Calculated properties

r2SCAN meta-GGA run on ordered Hf₀.₅Ti₀.₅O₂ (1 0 0) surface (space group C2/m), film 6.0 angstroms in thickness finished: ionization potential (IP) = 8.04 eV
GGA-PBEsol run on AlIn₂Sb₃ (112̄0) surface (space group P3m1), film 4.5 angstroms in thickness finished: ionization potential (IP) = 4.92 eV